Calculated properties

r²SCAN predicts that TiNi2Si2 (space group I4/mmm) has a density of electronic states g(E) within roughly 0.4 eV on either side of the Fermi level of 0.652 states/eV per atom.
rSCAN gives Y3Sc3Zn2N2 (space group R-3m) ((1,1) superlattice) a density of electronic states g(E) within roughly 0.4 eV on either side of the Fermi level of 0.729 states/eV per atom.
GGA-PBEsol predicts that VPdAu (space group Pmmm) ((1,1) superlattice) has a density of electronic states g(E) within roughly 0.4 eV on either side of the Fermi level of 0.831 states/eV per atom.
GGA-PBEsol predicts that L1₂-ordered Pt3Ag has a density of electronic states g(E) within roughly 0.4 eV on either side of the Fermi level of 0.879 states/eV per atom.
WC predicts that HfNi2Si2 (space group I4/mmm) has a density of electronic states g(E) within roughly 0.4 eV on either side of the Fermi level of 0.552 states/eV per atom.
HSE predicts that NiAs-type AuSn has a density of electronic states g(E) within roughly 0.4 eV on either side of the Fermi level of 0.299 states/eV per atom.
r²SCAN predicts that WAs (space group Pnma) has a density of electronic states g(E) within roughly 0.4 eV on either side of the Fermi level of 0.475 states/eV per atom.
vdW-DF-cx gives TiPd2 (space group I4/mmm) a density of electronic states g(E) within roughly 0.4 eV on either side of the Fermi level of 0.635 states/eV per atom.
BEEF-vdW predicts that Co2ZrSi2 (space group I4/mmm) has a density of electronic states g(E) within roughly 0.4 eV on either side of the Fermi level of 0.595 states/eV per atom.
r²SCAN gives HfTiAs (space group I4/mmm) (1 + 1 superlattice) a density of electronic states g(E) within roughly 0.4 eV on either side of the Fermi level of 0.722 states/eV per atom.
r²SCAN gives Pt2Cu3Au3 (space group P2/c) ((2,2) superlattice) a density of electronic states g(E) within roughly 0.4 eV on either side of the Fermi level of 0.375 states/eV per atom.
TM gives Mg4Ta2Pd3Pt3 (space group Pmma) ((2,2) superlattice) a density of electronic states g(E) within roughly 0.4 eV on either side of the Fermi level of 0.448 states/eV per atom.
OFR2 gives MnPtNi2 (space group I-4m2) (remark: not the ground state) a density of electronic states g(E) within roughly 0.4 eV on either side of the Fermi level of 1.239 states/eV per atom, a spin polarisation near the Fermi level of -16.07 % and a largest local spin magnetic moment μ_spin of 3.526 μ_B.
GGA-PBEsol predicts that Nb4Cr2IrRh (space group P4/mmm) ((1,1) superlattice) has a density of electronic states g(E) within roughly 0.4 eV on either side of the Fermi level of 0.765 states/eV per atom.
r²SCAN gives NaPoSeS (space group I-4m2) ((1,1) superlattice) (remark: doubtful) a density of electronic states g(E) within roughly 0.4 eV on either side of the Fermi level of 0.247 states/eV per atom.
HSE03 gives Pd3Cd (space group P63/mmc) a density of electronic states g(E) within roughly 0.4 eV on either side of the Fermi level of 0.645 states/eV per atom.
r²SCAN gives RuPt4Au (space group Amm2) a density of electronic states g(E) within roughly 0.4 eV on either side of the Fermi level of 1.322 states/eV per atom.
GGA-PBEsol predicts that La2Au8InAg (space group P-4m2) (1 + 1 superlattice) has a density of electronic states g(E) within roughly 0.4 eV on either side of the Fermi level of 0.435 states/eV per atom, a polycrystalline shear modulus in the Voigt-Reuss-Hill approximation of 21.80 GPa, a modulus of elasticity (Hill average) of 61.70 GPa, a Poisson's ratio (Hill) of 0.415, a longitudinal wave velocity of the polycrystalline aggregate of 3.253 km/s and a shear sound speed (polycrystalline) of 1.238 km/s.
MN15-L predicts that CuRuAl2 (space group P4/mmm) ((2,2) superlattice) has a density of electronic states g(E) within roughly 0.4 eV on either side of the Fermi level of 0.326 states/eV per atom.
GGA-PBEsol gives NbCoNi4 (space group F-43m) a density of electronic states g(E) within roughly 0.4 eV on either side of the Fermi level of 1.052 states/eV per atom, a spin polarisation near the Fermi level of -42.46 % and a largest local spin magnetic moment μ_spin of 1.361 μ_B.
MS0 gives MnCu2Ag2ZnAl2 (space group P4/mmm) ((2,2) superlattice) a density of electronic states g(E) within roughly 0.4 eV on either side of the Fermi level of 0.318 states/eV per atom, a spin polarisation near the Fermi level of -21.13 % and a largest local spin magnetic moment μ_spin of 3.873 μ_B.
vdW-DF-cx predicts that Ir4GaSn2Pb (space group P-6m2) ((1,1) superlattice) has a density of electronic states g(E) within roughly 0.4 eV on either side of the Fermi level of 0.484 states/eV per atom.
GGA-PBEsol predicts that VAu2 (space group C2/m) has a density of electronic states g(E) within roughly 0.4 eV on either side of the Fermi level of 0.854 states/eV per atom.
r²SCAN predicts that AgCuAuInBi2 (space group Pmm2) ((1,1) superlattice) has a density of electronic states g(E) within roughly 0.4 eV on either side of the Fermi level of 0.348 states/eV per atom.
r²SCAN-L predicts that VWC2 (space group Imm2) has a density of electronic states g(E) within roughly 0.4 eV on either side of the Fermi level of 0.672 states/eV per atom.
r²SCAN predicts that Cr6CoRh (space group Pm-3) ((1,1) superlattice) has a density of electronic states g(E) within roughly 0.4 eV on either side of the Fermi level of 1.026 states/eV per atom, a spin polarisation near the Fermi level of 5.59 % and a largest local spin magnetic moment μ_spin of 1.481 μ_B.
r²SCAN gives Ti6WIr5 (space group Cmmm) a density of electronic states g(E) within roughly 0.4 eV on either side of the Fermi level of 0.809 states/eV per atom.
TM predicts that Ta2Pd (space group I4/mcm) has a density of electronic states g(E) within roughly 0.4 eV on either side of the Fermi level of 0.862 states/eV per atom.
optPBE-vdW gives WPtRhCo (space group Pma2) (2 + 2 superlattice) a density of electronic states g(E) within roughly 0.4 eV on either side of the Fermi level of 0.828 states/eV per atom, a spin polarisation near the Fermi level of -9.95 % and a largest local spin magnetic moment μ_spin of 0.869 μ_B.
r²SCAN-L gives Mg4NiPdAl2 (space group P-3m1) ((2,2) superlattice) (remark: doubtful: the k-mesh, or the interpolation on it, may be too coarse) a density of electronic states g(E) within roughly 0.4 eV on either side of the Fermi level of 0.336 states/eV per atom.
GGA-PBEsol gives Cr2Ru5Rh5 (space group Pmma) (2 + 2 superlattice) a density of electronic states g(E) within roughly 0.4 eV on either side of the Fermi level of 1.117 states/eV per atom.
mBEEF predicts that NbWC2 (space group Pmc21) ((4,4) superlattice) has a density of electronic states g(E) within roughly 0.4 eV on either side of the Fermi level of 0.489 states/eV per atom.